Computed values

formula & case & functional & kinetic energy of the O along the normal (at 4.63 fs) [eV] & kinetic energy of the O along the normal (at 9.63 fs) [eV] & kinetic energy of the O along the normal (at 14.37 fs) [eV] & kinetic energy of the O along the normal (at 21.11 fs) [eV] & kinetic energy of the O along the normal (at 29.07 fs) [eV] & kinetic energy of the O along the normal (at 38.3 fs) [eV] \\
\hline
initially bare TiN(100), then modified (N replaced by 2 O: 8.4 per nm²) & recoil ejection of O from the surface, kick along the outward normal to the O atom, which has 3 O-Ti bonds to the surface and lies 0.21 Å below the highest atom, 0.71 nm² cell at 0 K, one trajectory after a recoil of 11.51 eV & r2SCAN molecular dynamics & 10.58 & 8.31 & 6.11 & 4.07 & 2.87 & 2.00 \\